First-principles data

compound & symmetry & method & conduction-band effective mass parallel to the ab plane [mₑ] \\
\hline
tetragonal MgO6RuTe & #102 & DFT (r2SCAN) & 4.7 \\